Calculated properties

At the LAK on r²SCAN geometries level, an O atom (bonded to 1 Ga and 3 Zn; 3.02 Å from the defect) at interstitial H (charge -1; as a hydroxyl; nearest metals Zn at 2.3 Å, Zn at 2.4 Å, Ga at 2.5 Å, Ga at 2.6 Å and Zn at 2.7 Å) in amorphous In-Ga-Zn oxide (In:Ga:Zn = 2:3:1) (remark: such values missed their lab check; a learned potential made the glass; metals trap two of the electrons, and in HSE06 such forms are almost never as stable as charge +1) shows an electric quadrupole coupling constant C_Q of the O-17 nucleus of -2.03 MHz.
According to r2SCAN meta-GGA, an O atom (bonded to 2 In and 2 Zn at 1.97 to 2.28 Å) in amorphous In-Zn oxide (In:Zn = 1:2) (defect-free, quenched sample 5) (remark: such values missed their lab check; a learned potential made the glass) has an electric quadrupole coupling constant C_Q of the O-17 nucleus of -3.24 MHz and a quadrupolar asymmetry of 0.64.
At the LAK on r²SCAN geometries level, an O atom (bonded to 4 In; 2.96 Å from the defect) at interstitial H (charge -1; as H on metal; nearest metals Ga at 1.6 Å, In at 2.3 Å, Zn at 2.7 Å, In at 2.8 Å and In at 3.3 Å) in amorphous phase of In-Ga-Zn-O with 3:2:1 cation stoichiometry (remark: such values missed their lab check; a learned potential made the glass; usually not the lowest form at this charge) shows an electric quadrupole coupling constant C_Q of the O-17 nucleus of -1.30 MHz.
At the HSE06 on r²SCAN geometries level, an O atom (bonded to 1 Ga and 2 Zn; 3.90 Å from the defect) at an O vacancy (charge +2; the missing O was bonded to 2 Ga and 1 Zn; nearest metals Zn at 2.8 Å, Ga at 2.9 Å, Ga at 3.0 Å, Zn at 3.0 Å and Ga at 3.3 Å) in Ga-Zn-O in the amorphous phase (Ga:Zn at. ratio 1:2) (remark: such values missed their lab check; a learned potential made the glass; includes a lasting rearrangement of the glass; the sign means little, as η is near 1) shows an electric quadrupole coupling constant C_Q of the O-17 nucleus of 4.93 MHz.
At the r2SCAN meta-GGA level, an O atom (bonded to 3 Ga; 2.61 Å from the defect) at an O vacancy (charge 0; the missing O was bonded to 3 Ga; nearest metals Ga at 1.6 Å, Ga at 1.6 Å, Ga at 2.7 Å, Ga at 3.1 Å and Ga at 3.6 Å) in amorphous form of Ga₂O₃ (remark: such values missed their lab check; a learned potential made the glass) shows an electric quadrupole coupling constant C_Q of the O-17 nucleus of 5.18 MHz and a quadrupolar asymmetry of 0.39.
At the LAK on r²SCAN geometries level, an O atom (bonded to 3 In and 1 Zn; 3.49 Å from the defect) at an O vacancy holding one H (charge -1; as H on metal; the missing O was bonded to 3 In; nearest metals In at 2.0 Å, In at 2.1 Å, In at 2.3 Å, In at 3.1 Å and In at 3.3 Å) in amorphous phase of In-Ga-Zn-O with 4:1:1 cation stoichiometry (remark: such values missed their lab check; a learned potential made the glass; metals trap two of the electrons, and in HSE06 such forms are almost never as stable as charge +1; includes a lasting rearrangement of the glass; the sign means little, as η is near 1) shows an electric quadrupole coupling constant C_Q of the O-17 nucleus of -2.91 MHz.
At the r2SCAN meta-GGA level, an O atom (bonded to 1 In and 2 Ga; 2.96 Å from the defect) at an O vacancy (charge 0; the missing O was bonded to 1 In, 1 Ga and 1 Zn; nearest metals Zn at 1.5 Å, In at 1.6 Å, Ga at 2.6 Å, Ga at 3.3 Å and In at 3.7 Å) in amorphous InGaZnO₄ generated with a cooling rate of 3 K/ps (remark: such values missed their lab check; a learned potential made the glass; the sign means little, as η is near 1) shows an electric quadrupole coupling constant C_Q of the O-17 nucleus of -4.32 MHz and a quadrupolar asymmetry of 0.91.
At the LAK on r²SCAN geometries level, an O atom (of a hydroxyl; neighbours Ga at 1.94 Å (which has 4 O), In at 2.29 Å (5 O), In at 2.35 Å (6 O); H at 0.978 Å; 0.98 Å from the defect) at interstitial H (charge +1; as a hydroxyl; nearest metals Ga at 2.4 Å, In at 2.6 Å, In at 2.7 Å, In at 3.4 Å and In at 3.6 Å) in In-Ga-O in the amorphous phase (In:Ga at. ratio 3:1) (remark: such values missed their lab check; a learned potential made the glass) shows an electric quadrupole coupling constant C_Q of the O-17 nucleus of -6.34 MHz and a quadrupolar asymmetry of 0.55.